Calculated properties

optB86b-vdW gives Nb3SnS8 in Imm2 (remark: doubtful: it includes the strain energy of another functional's geometry) an E_f of -0.9 eV atom⁻¹.

GGA-PBE gives ordered Mg0.6Zn0.4O in C2/m (+1.6% biaxial strain in the (001) plane, other dimensions held) (remark: doubtful) a directionally averaged hole effective mass (harmonic mean) of 0.996 mₑ.